Relaxed structures from a DFT study of these cases:
- B on C's site with added H near the interface of SiO2 on the polar faces of 4H-SiC
- B on C's site near the interface of SiO2 on the polar faces of 4H-SiC

They can include metastable forms and reference structures, such as a clean host or a free molecule. Learned potentials proposed many of the starting structures, and made any amorphous part.

A periodic cell (BC90H9O63Si120, charge +1, net moment 1 μB), relaxed in r2SCAN:
283
Lattice="11.0972 0 0 -0.4268 11.089 0 -0.8096 0.6209 25.9901" pbc="T T T"
C 4.06 4.637 0.495
C 4.927 1.637 0.637
C 3.171 7.626 0.616
C 7.96 1.042 0.719
C 1.884 2.383 0.746
C 0.969 5.3 0.71
C 6.159 6.864 0.689
C 8.277 9.026 0.692
C 2.316 10.561 0.744
C 10.85 0.11 0.752
C 10.011 3.051 0.773
C 7.03 3.889 0.764
C 9.184 6.064 0.797
C 0.183 8.289 0.789
C 5.301 9.817 0.771
Si 3.623 2.902 1.221
Si 2.753 5.857 1.157
Si 6.591 2.175 1.333
Si 5.736 5.132 1.28
Si 7.851 7.325 1.341
Si 4.876 8.086 1.319
Si 1.896 8.82 1.328
Si 7.03 10.322 1.254
Si 4.03 11.044 1.347
Si 1.457 0.662 1.364
Si 0.601 3.578 1.37
Si 8.734 4.315 1.376
Si -0.227 6.59 1.423
Si 9.981 9.5 1.365
Si 9.631 1.364 1.481
C 2.748 5.843 3.113
C 1.467 0.669 3.247
C 6.593 2.15 3.222
C 3.617 2.899 3.151
C 0.616 3.609 3.249
C 5.727 5.111 3.183
C 7.876 7.317 3.223
C 4.877 8.071 3.205
C 1.903 8.805 3.219
C 9.999 9.52 3.248
C 7.033 10.311 3.178
C 4.033 11.036 3.229
C 9.6 1.388 3.317
C 8.733 4.356 3.25
C -0.223 6.571 3.275
Si 6.168 0.429 3.847
Si 3.182 1.179 3.843
Si 5.307 3.387 3.829
Si 2.337 4.127 3.809
Si 7.435 5.594 3.844
Si 4.446 6.341 3.81
Si 1.495 7.073 3.838
Si 6.589 8.572 3.824
Si 0.207 1.896 3.907
Si 8.296 2.632 3.877
Si 10.442 4.844 3.88
Si 9.579 7.806 3.878
Si 3.604 9.307 3.851
Si 0.617 10.027 3.867
Si 8.724 10.752 3.885
C 6.168 0.416 5.743
C 3.182 1.173 5.748
C 5.311 3.38 5.732
C 2.34 4.125 5.723
C 7.44 5.595 5.737
C 4.452 6.341 5.716
C 1.491 7.071 5.735
C 6.589 8.565 5.725
C 3.606 9.303 5.747
C 0.198 1.899 5.783
C 8.295 2.631 5.759
C 10.44 4.849 5.76
C 9.583 7.807 5.761
C 0.62 10.029 5.763
C 8.724 10.755 5.768
Si 1.478 0.67 6.39
Si 9.578 1.396 6.378
Si 6.586 2.137 6.366
Si 3.61 2.893 6.375
Si 0.637 3.628 6.373
Si 8.726 4.36 6.365
Si 5.729 5.109 6.352
Si 2.761 5.843 6.372
Si -0.218 6.577 6.364
Si 7.864 7.327 6.356
Si 4.883 8.064 6.358
Si 1.905 8.794 6.375
Si 10.01 9.532 6.391
Si 7.016 10.277 6.384
Si 4.035 11.025 6.378
C 8.728 4.359 8.245
C 5.725 5.113 8.238
C -0.215 6.582 8.242
C 7.86 7.335 8.233
C 1.472 0.676 8.279
C 9.574 1.394 8.254
C 6.58 2.129 8.251
C 3.609 2.891 8.275
C 0.641 3.631 8.254
C 2.756 5.844 8.273
C 4.884 8.062 8.253
C 1.902 8.793 8.265
C 10.01 9.538 8.277
C 7.016 10.282 8.276
C 4.03 11.022 8.278
Si 6.991 3.858 8.838
Si 9.161 6.116 8.826
Si 7.872 0.919 8.912
Si 4.882 1.66 8.923
Si 1.908 2.403 8.92
Si 10.037 3.109 8.851
Si 4.033 4.612 8.914
Si 1.052 5.348 8.91
Si 6.164 6.832 8.887
Si 3.188 7.567 8.912
Si 0.195 8.3 8.899
Si 8.297 9.048 8.902
Si 5.314 9.778 8.904
Si 2.316 10.518 8.891
Si -0.667 11.269 8.907
C 10.049 3.099 10.715
C 6.98 3.848 10.692
C 9.157 6.123 10.676
C 7.875 0.927 10.826
C 1.904 2.415 10.828
C 4.037 4.619 10.821
C 1.049 5.347 10.821
C 6.165 6.833 10.785
C 3.19 7.571 10.82
C 0.187 8.294 10.79
C 8.295 9.049 10.801
C 5.307 9.783 10.801
C 2.282 10.514 10.773
C -0.675 11.28 10.801
C 4.873 1.664 10.852
Si 8.726 4.361 11.111
Si 1.46 0.686 11.418
Si 5.768 5.098 11.399
Si -0.264 6.563 11.406
Si 7.878 7.305 11.399
Si 1.885 8.79 11.432
Si 10.015 9.547 11.408
Si 7.024 10.287 11.448
Si 3.964 11.002 11.375
Si 9.582 1.432 11.464
Si 6.601 2.163 11.462
Si 3.595 2.916 11.502
Si 0.6 3.628 11.466
Si 2.759 5.85 11.464
Si 4.895 8.062 11.473
C 8.748 4.345 12.835
H 5.001 10.789 12.8
C 1.479 0.692 13.274
C 5.827 5.079 13.279
C -0.29 6.53 13.308
C 7.908 7.277 13.295
C 1.863 8.768 13.305
C 10.039 9.56 13.276
C 9.588 1.458 13.44
C 6.643 2.197 13.406
C 0.567 3.632 13.418
C 2.782 5.869 13.368
C 4.934 8.028 13.417
C 7.059 10.287 13.352
B 4.016 10.95 13.448
C 3.582 2.971 13.458
Si 7.643 5.446 13.816
Si 8.371 2.898 13.902
Si 10.198 4.801 13.867
Si 4.557 6.285 13.946
Si 1.405 7.064 13.92
Si 9.602 7.821 13.868
Si 0.639 10.052 13.903
Si 8.764 10.775 13.95
Si 3.154 1.227 13.98
Si 0.224 1.881 14.012
Si 5.352 3.424 13.982
Si 6.668 8.53 13.988
Si 6.284 0.485 14.088
Si 2.24 4.217 14.059
Si 3.532 9.134 14.096
C 8.726 4.419 15.164
H 1.253 7.118 15.369
O 9.542 7.95 15.498
O 0.706 10.228 15.545
O 2.944 1.103 15.614
O 5.516 3.613 15.611
O 4.781 6.138 15.575
O 6.993 8.573 15.618
O 8.758 10.521 15.581
O 6.17 0.44 15.679
O 0.414 1.66 15.669
O 1.985 4.48 15.674
O 3.284 8.828 15.696
Si 1.538 0.566 16.245
Si 8.494 9.013 16.158
H 8.707 4.46 16.25
Si 5.176 4.891 16.552
H 10.407 1.766 17.125
Si 2.384 5.091 17.134
Si 6.248 0.76 17.248
O 2.42 6.705 17.174
Si 3.058 8.199 17.182
O 7.455 1.816 17.393
O 3.869 4.526 17.428
O 6.266 5.26 17.68
O 8.75 8.967 17.725
O 4.887 1.466 17.783
O 4.532 8.169 17.832
O 1.242 11.504 17.84
O 10.031 1.532 17.985
O 6.076 10.409 17.954
O 2.071 9.086 18.109
O 1.48 4.513 18.341
Si 8.636 2.178 18.434
O 8.767 3.799 18.541
O 8.966 6.503 18.736
Si 5.567 9.051 18.693
Si 8.39 8.003 18.971
Si 1.474 10.328 18.965
O 6.778 8.054 19.076
Si 4.554 2.21 19.193
O 2.988 2.573 19.336
Si 5.887 5.035 19.284
O 5.477 3.485 19.465
Si 8.72 5.095 19.514
Si 1.869 3.673 19.688
H 4.84 5.94 19.747
O 0.051 10.047 19.662
O 8.179 1.478 19.819
O 4.833 9.517 20.04
O 0.515 2.98 20.247
O 7.238 5.229 20.154
O 2.501 10.671 20.192
O 4.987 1.14 20.317
O 9.033 8.627 20.301
O 9.812 4.888 20.68
Si 4.051 10.751 20.705
Si 10.089 9.723 20.838
O 2.423 4.653 20.886
Si 8.673 1.188 21.321
Si -0.52 3.616 21.336
O 9.267 11.017 21.356
O 1.052 6.714 21.749
O 9.505 2.506 21.78
O -0.223 9.047 22.084
O 7.348 0.935 22.237
Si 1.65 5.266 22.179
O 4.507 10.667 22.259
O 0.413 4.24 22.53
Si 0.194 7.651 22.752
Si 5.618 11.526 23.084
O 9.962 6.81 23.194
O 2.538 5.543 23.506
O 5.225 1.58 23.846
O 8.83 4.466 24.092
O 1.137 7.92 24.05
O 4.092 3.705 24.212
O 9.774 2.035 24.32
O 5.091 5.987 24.309
O 3.938 8.179 24.261
O 6.684 8.245 24.27
O 2.393 10.117 24.326
O 8.708 10.376 24.326
O 6.156 10.655 24.324
O -0.001 11.231 24.324
O 2.615 1.586 24.357
Si 9.589 5.883 24.453
Si 3.681 5.185 24.596
Si 4.066 2.211 24.742
Si 5.325 7.513 24.807
Si 2.443 8.561 24.753
Si 7.318 9.67 24.828
Si 1.499 11.318 24.889
Si 9.634 11.624 24.876
Si 8.799 3.125 25.033
O 7.447 2.141 25.316
O -0.097 5.674 25.278
O 8.552 6.769 25.347
H 0.992 3.016 25.64
H 6.253 4.497 25.659
H -0.647 8.862 25.684
H 4.458 10.447 25.668

A periodic cell (BC90H9O63Si120, charge +1, net moment 1 μB), relaxed in r2SCAN:
283
Lattice="11.0972 0 0 -0.4268 11.089 0 -0.8096 0.6209 25.9901" pbc="T T T"
C 4.056 4.643 0.492
C 4.924 1.642 0.638
C 3.168 7.632 0.614
C 7.957 1.047 0.719
C 1.881 2.389 0.745
C 0.967 5.305 0.71
C 6.156 6.87 0.687
C 8.273 9.033 0.69
C 2.314 10.567 0.743
C 10.847 0.116 0.752
C 10.008 3.056 0.772
C 7.027 3.895 0.763
C 9.182 6.07 0.794
C 0.181 8.295 0.788
C 5.298 9.823 0.77
Si 3.619 2.908 1.221
Si 2.751 5.863 1.156
Si 6.588 2.182 1.333
Si 5.732 5.138 1.279
Si 7.848 7.331 1.338
Si 4.873 8.093 1.318
Si 1.893 8.827 1.327
Si 7.027 10.328 1.254
Si 4.027 11.05 1.348
Si 1.455 0.668 1.364
Si 0.598 3.584 1.37
Si 8.732 4.322 1.374
Si -0.229 6.596 1.422
Si 9.978 9.507 1.364
Si 9.629 1.37 1.481
C 2.746 5.851 3.113
C 1.465 0.676 3.247
C 6.591 2.157 3.221
C 3.615 2.906 3.151
C 0.614 3.616 3.249
C 8.731 4.364 3.248
C 5.724 5.119 3.182
C 7.873 7.325 3.221
C 4.874 8.079 3.204
C 1.901 8.813 3.218
C 9.997 9.527 3.247
C 7.03 10.318 3.177
C 4.03 11.043 3.229
C 9.598 1.394 3.317
C -0.225 6.579 3.274
Si 6.165 0.436 3.847
Si 3.18 1.187 3.843
Si 5.304 3.395 3.828
Si 2.335 4.135 3.808
Si 7.432 5.602 3.841
Si 4.443 6.349 3.81
Si 1.494 7.082 3.839
Si 6.586 8.579 3.823
Si 0.206 1.903 3.907
Si 8.294 2.64 3.875
Si 10.44 4.852 3.877
Si 9.577 7.813 3.876
Si 3.602 9.315 3.852
Si 0.615 10.035 3.867
Si 8.721 10.758 3.885
C 6.166 0.425 5.742
C 3.18 1.181 5.749
C 5.309 3.389 5.73
C 2.338 4.136 5.722
C 7.438 5.603 5.734
C 4.449 6.352 5.717
C 1.489 7.083 5.736
C 6.586 8.573 5.724
C 3.604 9.313 5.749
C 0.197 1.905 5.784
C 8.294 2.64 5.756
C 10.439 4.858 5.758
C 9.581 7.815 5.759
C 0.619 10.038 5.764
C 8.72 10.762 5.768
Si 5.726 5.119 6.35
Si 1.479 0.676 6.394
Si 9.576 1.404 6.375
Si 6.584 2.147 6.363
Si 3.608 2.902 6.373
Si 0.636 3.637 6.37
Si 8.725 4.369 6.361
Si 2.758 5.853 6.372
Si -0.219 6.587 6.362
Si 7.861 7.334 6.352
Si 4.881 8.075 6.362
Si 1.905 8.807 6.381
Si 10.008 9.539 6.388
Si 7.011 10.285 6.385
Si 4.034 11.034 6.381
C 9.572 1.402 8.249
C 6.579 2.141 8.245
C 8.727 4.369 8.24
C 5.722 5.125 8.235
C -0.216 6.593 8.24
C 7.857 7.342 8.229
C 1.474 0.681 8.286
C 3.606 2.902 8.272
C 0.639 3.64 8.251
C 2.753 5.856 8.272
C 4.881 8.077 8.26
C 1.904 8.81 8.275
C 10.008 9.545 8.273
C 7.009 10.289 8.279
C 4.03 11.035 8.282
Si 10.034 3.117 8.845
Si 6.99 3.871 8.829
Si 9.16 6.125 8.821
Si 7.869 0.927 8.905
Si 4.881 1.672 8.922
Si 1.905 2.412 8.917
Si 4.029 4.623 8.909
Si 1.049 5.357 8.907
Si 6.159 6.843 8.886
Si 3.185 7.578 8.916
Si 0.197 8.311 8.899
Si 8.295 9.053 8.895
Si 5.304 9.795 8.921
Si 2.329 10.534 8.918
Si -0.669 11.274 8.901
C 10.044 3.104 10.708
C 6.982 3.866 10.68
C 9.158 6.133 10.67
C 7.87 0.932 10.815
C 4.88 1.694 10.841
C 1.898 2.422 10.825
C 4.029 4.631 10.816
C 1.044 5.353 10.818
C 6.158 6.845 10.786
C 3.187 7.582 10.824
C 0.194 8.307 10.79
C 8.296 9.05 10.789
C 5.302 9.802 10.831
C 2.324 10.542 10.812
C -0.68 11.283 10.792
Si 8.725 4.372 11.101
Si 1.455 0.69 11.406
Si 9.574 1.435 11.449
Si 6.604 2.183 11.441
Si 5.762 5.107 11.39
Si -0.264 6.574 11.401
Si 7.874 7.309 11.392
Si 1.895 8.812 11.438
Si 10.011 9.55 11.398
Si 7.022 10.285 11.431
Si 3.59 2.927 11.489
Si 0.592 3.634 11.46
Si 2.753 5.86 11.459
Si 4.889 8.075 11.483
Si 4.027 11.063 11.475
C 8.739 4.348 12.825
C 1.408 0.69 13.263
C 5.81 5.071 13.271
C -0.296 6.533 13.303
C 7.897 7.268 13.288
C 1.862 8.778 13.312
C 10.027 9.551 13.268
C 7.071 10.25 13.313
C 9.556 1.453 13.423
C 6.637 2.19 13.377
C 3.557 2.958 13.445
C 0.548 3.631 13.416
C 2.769 5.868 13.364
C 4.915 8.03 13.425
B 4.013 10.975 13.493
Si 7.627 5.44 13.807
Si 8.351 2.899 13.886
Si 10.183 4.805 13.862
Si 4.544 6.283 13.939
Si 1.399 7.068 13.916
Si 9.589 7.813 13.861
Si 0.618 10.043 13.904
Si 8.757 10.767 13.94
Si 6.336 0.438 13.989
Si 3.013 1.251 13.978
Si 0.168 1.889 14.01
Si 5.339 3.409 13.966
Si 6.656 8.514 13.979
Si 2.223 4.219 14.051
Si 3.527 9.152 14.125
H 4.618 0.674 14.382
C 8.708 4.414 15.155
H 1.246 7.117 15.366
O 9.533 7.943 15.49
O 0.682 10.23 15.544
O 6.275 0.422 15.61
O 2.836 1.177 15.616
O 5.503 3.601 15.595
O 4.768 6.132 15.566
O 6.986 8.567 15.607
O 8.752 10.511 15.57
O 0.323 1.645 15.668
O 1.972 4.473 15.667
O 3.272 8.827 15.718
H 8.685 4.45 16.241
Si 8.485 9.005 16.151
Si 1.463 0.573 16.258
Si 5.17 4.883 16.537
H 10.368 1.749 17.12
Si 2.376 5.08 17.129
Si 6.266 0.731 17.186
O 2.4 6.693 17.176
Si 3.04 8.184 17.195
O 7.457 1.795 17.387
O 3.864 4.519 17.414
O 4.89 1.437 17.706
O 6.266 5.259 17.655
O 8.746 8.958 17.717
O 4.514 8.139 17.845
O 1.204 11.495 17.845
O 6.057 10.379 17.906
O 10.023 1.517 17.994
O 2.052 9.076 18.115
O 1.478 4.493 18.335
Si 8.626 2.164 18.435
O 8.761 3.786 18.524
O 8.966 6.491 18.727
Si 5.561 9.033 18.677
Si 8.387 7.991 18.962
Si 1.459 10.321 18.968
Si 4.568 2.183 19.124
O 6.774 8.04 19.059
O 3.006 2.56 19.302
Si 5.893 5.009 19.258
O 5.502 3.45 19.398
Si 8.723 5.08 19.501
Si 1.883 3.652 19.677
H 4.838 5.896 19.736
O 0.041 10.04 19.671
O 8.168 1.474 19.823
O 4.84 9.507 20.029
O 7.239 5.209 20.137
O 5.007 1.116 20.247
O 0.534 2.955 20.243
O 2.501 10.669 20.181
O 9.025 8.613 20.295
O 9.822 4.865 20.659
Si 4.056 10.748 20.68
Si 10.076 9.709 20.842
O 2.432 4.637 20.875
Si 8.669 1.182 21.322
Si -0.508 3.598 21.323
O 9.249 11 21.357
O 1.056 6.705 21.739
O 9.518 2.491 21.773
O -0.231 9.034 22.084
O 7.344 0.946 22.241
Si 1.658 5.256 22.166
O 4.502 10.689 22.237
O 0.42 4.23 22.516
Si 0.199 7.64 22.746
Si 5.612 11.531 23.079
O 9.967 6.798 23.188
O 2.541 5.536 23.495
O 5.219 1.578 23.851
O 1.143 7.914 24.042
O 8.826 4.468 24.092
O 4.098 3.708 24.215
O 9.771 2.041 24.32
O 5.088 5.993 24.307
O 3.939 8.187 24.259
O 6.686 8.245 24.271
O 2.387 10.121 24.323
O 8.702 10.385 24.325
O 6.146 10.649 24.313
O -0.005 11.236 24.323
O 2.611 1.592 24.357
Si 9.59 5.882 24.453
Si 3.68 5.188 24.593
Si 4.062 2.215 24.744
Si 5.324 7.519 24.806
Si 2.442 8.565 24.75
Si 7.313 9.675 24.825
Si 1.495 11.323 24.888
Si 9.631 11.63 24.876
Si 8.796 3.129 25.034
O 7.445 2.144 25.316
O -0.097 5.674 25.277
O 8.556 6.775 25.345
H 0.989 3.022 25.64
H 6.25 4.503 25.658
H -0.649 8.869 25.682
H 4.455 10.454 25.668

A periodic cell (BC90H9O63Si120, charge +2), relaxed in r2SCAN:
283
Lattice="11.0972 0 0 -0.4268 11.089 0 -0.8096 0.6209 25.9901" pbc="T T T"
C 4.055 4.642 0.489
C 4.923 1.642 0.635
C 3.168 7.633 0.608
C 10.848 0.116 0.748
C 7.959 1.048 0.711
C 1.88 2.39 0.741
C 0.963 5.301 0.699
C 6.158 6.87 0.683
C 8.275 9.033 0.686
C 2.314 10.568 0.739
C 10.007 3.055 0.767
C 7.025 3.894 0.758
C 9.185 6.066 0.782
C 0.183 8.296 0.783
C 5.298 9.824 0.765
Si 3.618 2.91 1.218
Si 2.751 5.868 1.152
Si 7.025 10.33 1.249
Si 6.583 2.182 1.329
Si 5.73 5.14 1.275
Si 7.846 7.337 1.336
Si 4.872 8.095 1.314
Si 1.895 8.83 1.323
Si 4.025 11.052 1.344
Si 1.454 0.669 1.36
Si 0.594 3.582 1.368
Si 8.729 4.32 1.37
Si -0.229 6.604 1.422
Si 9.977 9.51 1.361
Si 9.628 1.37 1.479
C 3.615 2.906 3.148
C 2.745 5.85 3.109
C 1.465 0.676 3.244
C 6.592 2.156 3.217
C 0.614 3.616 3.246
C 8.731 4.364 3.244
C 5.724 5.118 3.178
C 7.875 7.324 3.217
C 4.875 8.079 3.2
C 1.902 8.813 3.215
C 9.998 9.527 3.244
C 7.031 10.318 3.173
C 4.031 11.042 3.226
C 9.599 1.394 3.315
C -0.224 6.578 3.27
Si 6.164 0.436 3.846
Si 3.179 1.187 3.842
Si 5.303 3.396 3.826
Si 2.334 4.136 3.806
Si 7.431 5.601 3.839
Si 4.443 6.35 3.808
Si 1.495 7.084 3.838
Si 6.585 8.581 3.821
Si 0.206 1.903 3.906
Si 8.293 2.64 3.873
Si 10.438 4.851 3.876
Si 9.576 7.815 3.876
Si 3.602 9.316 3.851
Si 0.616 10.036 3.866
Si 8.72 10.759 3.883
C 6.167 0.424 5.74
C 3.181 1.181 5.747
C 5.309 3.389 5.727
C 2.338 4.135 5.72
C 7.438 5.603 5.731
C 4.449 6.351 5.714
C 1.49 7.083 5.734
C 6.587 8.572 5.721
C 3.605 9.312 5.747
C 0.198 1.905 5.782
C 8.295 2.64 5.754
C 10.44 4.858 5.756
C 9.582 7.814 5.758
C 0.62 10.038 5.762
C 8.721 10.762 5.766
Si 5.727 5.118 6.348
Si 1.481 0.675 6.394
Si 9.578 1.403 6.374
Si 6.585 2.145 6.363
Si 3.609 2.901 6.372
Si 0.637 3.636 6.37
Si 8.726 4.368 6.36
Si 2.759 5.852 6.371
Si -0.218 6.585 6.362
Si 7.862 7.333 6.352
Si 4.882 8.074 6.361
Si 1.906 8.806 6.381
Si 10.01 9.538 6.388
Si 7.013 10.284 6.384
Si 4.035 11.033 6.381
C 9.572 1.402 8.249
C 6.58 2.14 8.245
C 8.728 4.369 8.239
C 5.722 5.125 8.233
C -0.215 6.593 8.239
C 7.857 7.342 8.228
C 1.475 0.681 8.286
C 3.606 2.901 8.271
C 0.639 3.64 8.251
C 2.754 5.856 8.271
C 4.881 8.076 8.259
C 1.905 8.81 8.274
C 10.009 9.545 8.272
C 7.01 10.289 8.278
C 4.031 11.035 8.281
Si 10.035 3.116 8.847
Si 6.99 3.87 8.829
Si 9.161 6.125 8.821
Si 7.871 0.926 8.906
Si 4.882 1.671 8.923
Si 1.906 2.411 8.918
Si 4.03 4.622 8.91
Si 1.05 5.356 8.908
Si 6.16 6.842 8.886
Si 3.186 7.577 8.916
Si 0.199 8.31 8.899
Si 8.296 9.053 8.896
Si 5.305 9.793 8.921
Si 2.331 10.532 8.918
Si -0.667 11.274 8.902
C 10.044 3.104 10.711
C 6.981 3.866 10.68
C 9.157 6.133 10.67
C 7.871 0.932 10.815
C 4.881 1.694 10.841
C 1.899 2.423 10.825
C 4.03 4.631 10.816
C 1.044 5.353 10.819
C 6.158 6.846 10.785
C 3.187 7.581 10.824
C 0.194 8.307 10.79
C 8.296 9.05 10.789
C 5.302 9.801 10.829
C 2.324 10.541 10.812
C -0.679 11.283 10.793
Si 8.722 4.375 11.103
Si 1.456 0.692 11.408
Si 6.604 2.185 11.444
Si 5.761 5.109 11.392
Si -0.266 6.574 11.405
Si 7.872 7.311 11.394
Si 1.893 8.812 11.441
Si 10.01 9.551 11.401
Si 7.021 10.287 11.433
Si 9.574 1.436 11.454
Si 3.59 2.928 11.492
Si 0.592 3.635 11.464
Si 2.752 5.86 11.463
Si 4.887 8.076 11.485
Si 4.027 11.063 11.475
C 8.742 4.345 12.827
C 1.412 0.688 13.264
C 5.813 5.072 13.27
C -0.296 6.532 13.304
C 7.898 7.267 13.289
C 1.86 8.775 13.313
C 10.026 9.549 13.269
C 7.068 10.248 13.314
C 9.558 1.452 13.425
C 6.64 2.191 13.378
C 3.562 2.957 13.447
C 0.55 3.629 13.417
C 2.771 5.866 13.366
C 4.916 8.03 13.424
B 4.013 10.968 13.491
Si 7.628 5.442 13.812
Si 8.353 2.902 13.893
Si 10.182 4.806 13.868
Si 4.544 6.283 13.945
Si 1.397 7.067 13.923
Si 9.588 7.814 13.867
Si 0.617 10.043 13.91
Si 8.758 10.767 13.948
Si 6.343 0.445 13.998
Si 3.011 1.257 13.989
Si 0.169 1.89 14.019
Si 5.341 3.413 13.974
Si 6.656 8.515 13.985
Si 2.221 4.221 14.061
Si 3.521 9.149 14.133
H 4.622 0.667 14.38
C 8.707 4.417 15.159
H 1.244 7.116 15.372
O 9.533 7.944 15.493
O 0.682 10.232 15.547
O 6.269 0.42 15.613
O 2.837 1.177 15.622
O 5.508 3.605 15.598
O 4.772 6.132 15.568
O 6.986 8.567 15.609
O 8.75 10.51 15.572
O 0.328 1.647 15.671
O 1.967 4.474 15.671
O 3.268 8.823 15.72
H 8.684 4.453 16.245
Si 8.484 9.004 16.16
Si 1.464 0.573 16.268
Si 5.171 4.885 16.546
H 10.38 1.768 17.141
Si 2.373 5.079 17.137
Si 6.268 0.729 17.195
O 2.397 6.692 17.175
Si 3.038 8.182 17.203
O 7.463 1.79 17.381
O 3.861 4.516 17.413
O 4.893 1.437 17.71
O 6.265 5.262 17.662
O 8.746 8.959 17.723
O 4.514 8.137 17.844
O 6.058 10.374 17.906
O 1.205 11.496 17.851
O 10.025 1.517 18.004
O 2.05 9.078 18.116
O 1.475 4.489 18.34
Si 8.625 2.165 18.437
O 8.759 3.787 18.518
O 8.966 6.492 18.726
Si 5.56 9.03 18.681
Si 8.386 7.988 18.968
Si 1.457 10.319 18.975
Si 4.569 2.183 19.129
O 6.773 8.036 19.061
O 3.007 2.559 19.302
Si 5.895 5.009 19.267
O 5.504 3.45 19.399
Si 8.725 5.08 19.499
Si 1.883 3.647 19.681
H 4.838 5.894 19.744
O 0.035 10.039 19.67
O 8.161 1.478 19.823
O 4.837 9.505 20.03
O 7.243 5.207 20.142
O 0.536 2.948 20.25
O 2.497 10.667 20.187
O 5.006 1.114 20.251
O 9.022 8.612 20.302
O 9.827 4.864 20.654
Si 4.053 10.745 20.681
Si 10.072 9.712 20.841
O 2.432 4.635 20.877
Si 8.665 1.184 21.32
Si -0.509 3.597 21.323
O 9.245 11.002 21.358
O 1.057 6.708 21.737
O 9.514 2.494 21.776
O -0.231 9.041 22.085
O 7.343 0.947 22.245
Si 1.654 5.256 22.163
O 4.499 10.685 22.239
O 0.415 4.234 22.519
Si 0.2 7.645 22.739
Si 5.611 11.528 23.075
O 9.966 6.803 23.182
O 2.535 5.537 23.497
O 5.221 1.573 23.855
O 1.14 7.917 24.041
O 8.821 4.47 24.091
O 4.102 3.709 24.213
O 9.77 2.04 24.317
O 5.089 5.992 24.306
O 3.941 8.188 24.256
O 6.693 8.239 24.272
O 2.392 10.123 24.321
O 8.704 10.381 24.323
O 6.144 10.644 24.312
O -0.004 11.234 24.319
O 2.608 1.597 24.356
Si 9.587 5.883 24.438
Si 3.679 5.188 24.584
Si 4.061 2.215 24.737
Si 2.442 8.566 24.74
Si 5.325 7.518 24.798
Si 7.314 9.673 24.817
Si 1.496 11.324 24.879
Si 9.631 11.628 24.867
Si 8.794 3.127 25.026
O 7.443 2.142 25.314
O -0.102 5.688 25.277
O 8.563 6.778 25.345
H 0.989 3.024 25.636
H 6.247 4.501 25.653
H -0.646 8.869 25.678
H 4.456 10.454 25.663
